First-principles data

BaSiSe3 (C2/m)
functional: HISS
theoretical band-gap energy: 3.48 eV

trigonal BaOsAsO6 (No. 149)
functional: PBEsol+SOC
remark: not the ground state
density of states N(E) averaged over approximately E_F ± 0.2 eV: 0.309 states/eV per atom
highest spin moment of any atom: 1.283 μ_B
magnitude of the largest atomic orbital magnetic moment: 0.250 μ_B